Simulation summary

Compound, Space group, Case, Method, Remark, Result
hydroxylated m-HfO2(001) (7.6 bridging OH nm⁻²), -, "reaction O-H* + O-AlMe(OiPr)* → (O)2Al(OiPr)* + CH4 (later ligand exchange; following O-H* + AlMe2(OiPr) → O-AlMe(OiPr)* + CH4; the grafted Al is bonded to two O and one OH of the surface), 1.06 nm² supercell", HSE06-D3(BJ)//r2SCAN+rVV10, not checked against measurements, "reaction energy ΔE with the products at infinite separation 0.15 eV; reaction energy to the adsorbed products, before desorption -0.15 eV; desorption energy of the gas-phase product 0.30 eV"
β-Ga2O3, C2/m, "Fe on Ga's site next to interstitial H, on the Ga site with 6 O neighbours at a mean 2.00 Å, net spin 5 μB at charge +1 and 4 μB at charge 0, in a metastable form at charge +1", DD-r2SCAN, -, offset ΔQ of the potential energy curve minima for charge states +1 and 0 1.86 amu^½ Å; largest atomic displacement between the +1 and 0 charge states 0.44 Å
an adlayer of NH2 on Rh(100), -, 1.16 nm² cell, rev-vdW-DF2, -, "work function at a coverage of 6.9 per nm² 3.06 eV; mean Bader partial charge summed over each adsorbate, at 6.9 adsorbates per square nanometer -0.31 e; work function at a coverage of 8.6 per nm² 2.71 eV; mean Bader partial charge summed over each adsorbate, at 8.6 adsorbates per square nanometer -0.32 e; work function at a coverage of 10.3 per nm² 2.73 eV; mean Bader partial charge summed over each adsorbate, at 10.3 adsorbates per square nanometer -0.32 e"
reaction Mo(C6H6)2(g) + 2/3 Si3H8(g) → MoSi2(s) + C6H6(g) + 3 C2H2(g) + 8/3 H2(g), -, -, ωB97M-V with measured sublimation enthalpies and rev-vdW-DF2's formation energy of the solid, this method missed its lab check, enthalpy of reaction at 298 K 2.42 eV
gaseous Ga(GeH3)Cl2, -, name: dichloro(germyl)gallium, binary-encounter-Bethe (BEB) theory on G0W0 levels//ωB97X-D3(BJ), not checked against measurements, Maxwellian electron-impact ionization rate coefficient at Te = 2 eV 3.1e-16 m³/s; Maxwellian electron-impact ionization rate coefficient at Te = 3 eV 2.9e-15 m³/s; Maxwellian electron-impact ionization rate coefficient at Te = 5 eV 2e-14 m³/s; Maxwellian electron-impact ionization rate coefficient at Te = 10 eV 1.1e-13 m³/s
MoH2(EtCp)2 adsorbed on Mo(110) precovered with 1.7 (EtCp) per nm², -, surface cell area 1.75 nm², RPBE//rev-vdW-DF2, "the same calculation in rev-vdW-DF2 missed its lab check on clean surfaces; an adsorbate's ring lies on the surface, and has nearly left its metal; it may split as it lands", "E_ads − E_ads(clean surface), positive if weaker 1.73 eV"
zinc-blende SiGe, "F-43m, cubic", "Mn_i, an ordered alloy, charge +2, spin 5/2, about Td symmetry, nucleus: Si with 4 Ge at 2.40 Å, 6.07 Å from the atom with the most spin, mean of 12 alike", PBEsol on HSE06 geometries, -, Voronoi atomic spin population ρ 0.011 electrons
zinc-blende GaAs, -, "Os_Ga, charge 0, spin 1/2, about C3v symmetry, nucleus: As with 1 Os at 2.38 Å and 3 Ga at 2.46 to 2.49 Å, 2.38 Å from the atom with the most spin, mean of 3 alike", r2SCAN on HSE06 geometries, sensitive to the k-mesh, quadrupole coupling constant e²qQ/h of ⁷⁵As -21.3 MHz; Voronoi atomic spin population ρ 0.019 electrons